1. Tb(NO3)3 (space group P21/c): r²SCAN+rVV10 G 15.3 GPa, Young's modulus 38.8 GPa, Poisson ratio 0.27, calculated density 3.60 g/cc, bulk modulus 25.7 GPa, A^U 1.7